Simulation summary

We ran transition-state theory on rev-vdW-DF2//r²SCAN+rVV10 (no better than guessing on published processes) on the initial uptake of bis(ethylcyclopentadienyl)ruthenium after the inhibitor N,N-dimethylaniline (100 Pa; a layer with a one-molecule gap in each cell wherever it stays) on bare Ru(0001) versus methylated amorphous SiO2 (a model of SiOCH), with 2.8 Si-CH3 and 1.4 OH per nm² (precursor at 10 Pa) (remark: this method missed its lab check on sticking probabilities; first steps on ideal surfaces, not a film's selectivity; one patch of a glass that a learned potential made; the limits are for a further step that takes 1 s or no time; the slab may have a lower form; this approach missed its lab check on selectivity; uptake on Ru(0001) is rough; uptake on SiOCH may be too high) and found that its lower limit of log10 of the uptake-rate ratio Ru(0001)/SiOCH at 150 °C is 19.1 and its log10(uptake rate on Ru(0001) / uptake rate on SiOCH) at 150 °C, upper limit is 22.0.